Q: What does r²SCAN give for CoNi2Ir (space group Pmm2)?
A: The magnetic moment at the Co site is 2.15 μ_B and the magnetic moment at the Ir site is 0.78 μ_B.